We ran r2SCAN+rVV10 on a surface Co atom (bonded to 9 Co, and to Al of the adsorbate; level with the adsorbate-free surface's top heavy atom; one of 3 alike) beside the adsorbed product of the step AlMe* → Al* + Me* (earlier: AlMe3 monomer dissociates at its bond to Me, then the fragment gives Me to the face) on bare Co(0001) slab (adsorbed at a surface density of 1.19 × 10¹⁴ per cm²) (remark: the product may have lower forms) and found that its minimum Co–Co bond length is 2.36 angstrom, its longest Co–Co bond length is 2.60 angstrom and its Co–Al(ads) bond length is 2.32 angstrom.
We ran transition-state theory on r2SCAN+rVV10 on one H2O molecule in a-MgSiO$_{3}$ (diffusion bottleneck in a single cell, its center 1.51 Å from the closest atom of the guest-free glass, closest contact d(H–O) = 1.69 Å) (remark: not checked against measurements; a learned potential made the glass; may hold only below about 10^-10 Pa; for the intact gas, which may also react with the glass; the gas reacts beyond the saddle; one of the path's saddles is unconfirmed, so the barrier may be too low; a lower path may be missing; the top is approximate, as no saddle converged; uncertain by an order of magnitude or more; a real film may be far more permeable) and found that its log_10 of the 25 °C dilute-gas permeability through that cell, expressed in mol s⁻¹ m⁻¹ Pa⁻¹ is -43.3.
We ran TASK on O on N's site near the interface of SiO2 on Si3N4 (0.5 Å into the amorphous Si3N4 from interface 2, at a site bonded to 3 Si) (remark: one site in one model; the same calculation in HSE06 missed its lab check) and found that its effective correlation energy U_eff at charge state 0 is 0.53 eV.
When the second transition state (TS2) in the mechanism by which H$_{3}$PO$_{4}$ cleaves the Ga–Sb bond of GaCl$_{2}$(H$_{2}$O)-SbH$_{2}$ (a cluster representing GaSb) in water (3 further explicit waters, etchant at 1 mol/L, a path on which the metal first binds the new group; at this point: 2 H transfers) is calculated with ωB97M-V/SMD//B3LYP-D4, the Wiberg bond index of the Ga–Sb bond to the leaving group is 0.88, the IAO atomic charge at the Ga centre is 0.72 e and the IAO partial charge of the leaving antimony atom is 0.53 e.
When the aqueous oxidation of the Si-Si bond of Si(OH)-Si at a corner of a ten-atom cage cut from silicon and capped with H, as on a (111) face (a cluster model of silicon) by H2SO5 (+3 explicit H2O, [preassociated etchant] = 1 M, stepwise oxidation) is calculated with ωB97M-V/SMD//B3LYP-D4 (remark: this method missed its lab check), the Gibbs free energy of the reactant complex relative to the separated reactants at 25 °C is 15.0 kJ/mol, the ΔG$_{IM}$ relative to the sum of the isolated reactants (adduct intermediate, T = 25 °C) is 81.7 kJ/mol, the ΔG(isolated reactants → TS2) at 25 °C (Si-O formation, Si-Si and O-O cleavage and 2 H transfers in TS2) is 95.7 kJ/mol and the Gibbs free energy of the product complex relative to the separated reactants at 25 °C is -490.8 kJ/mol.
We ran LDA on r2SCAN+rVV10 geometries on a shorted capacitor of polar (Pca21) Hf0.5Zr0.5O2 (111) between Pt(111) electrodes (6 cation planes thick, ordered alloy, fcc Pt strained to fit the film, abrupt single-domain model, polarization counted from cubic fluorite, with Si in place of all the outermost cations at its top interface) (remark: not checked against measurements; an electrode reconstructed; rough, as the potential in the film isn't linear; such voltages were far off in lab checks, mostly with the wrong sign) and found that its (φ$_{n}$^top − φ$_{n}$^bottom)/e at zero displacement field is 0.53 V.
When a Ge adatom on Ta(100) is calculated with DFT-PBEsol (remark: not checked against measurements), the adatom binding energy relative to the free atom (negative = bound) is -6.361 eV.
We ran DFT-r2SCAN on an O atom (bonded to 3 Ga; 2.73 Å from the defect) at an O vacancy holding one H (charge +1; as H on metal; the missing O was bonded to 3 Ga; nearest metals Ga at 1.8 Å, Ga at 1.9 Å, Ga at 2.8 Å, Ga at 3.5 Å and Ga at 3.7 Å) in non-crystalline Ga-Zn oxide of metal composition Ga:Zn = 2:1 (remark: such values missed their lab check; a learned potential made the glass; includes a lasting rearrangement of the glass) and found that its ¹⁷O NMR quadrupolar coupling parameter C_Q is 6.48 MHz and its η (EFG) is 0.50.